Compound; System; Functional; Remark; Result
gaseous HfCpCl; name: chloro(cyclopentadienyl)hafnium; binary-encounter-Bethe (BEB) theory on G0W0 levels//ωB97X-D3(BJ); "not checked against measurements; a ground state's spin is unsure; spin-contaminated"; "maximum total electron ionization cross section σ_max 21.1 Å²; E(σ_max) for electron-impact ionization 66 eV"
silicon (100) (clean p(2×2) buckled-dimer starting surface, added fluorine coverage 13.5 nm⁻²); one impact of a neutral 25 eV Cl atom, normally incident, aim offset 0.1 Å from the highest Si atom, line passing F (0.8 Å above the top) at 1.30 Å and F (0.6 Å above the top) at 1.50 Å, slab 0 K, depth origin at the host's highest atom, increasing downward, negative above; r2SCAN molecular dynamics; one trajectory, not a mean; "projectile depth d(t = 58 fs) -1.30 Å; projectile depth d(t = 99.3 fs) -1.25 Å; projectile depth d(t = 140.2 fs) -1.27 Å; projectile depth d(t = 182 fs) -1.21 Å; projectile depth d(t = 263.6 fs) -1.13 Å; projectile depth d(t = 303.8 fs) -1.11 Å"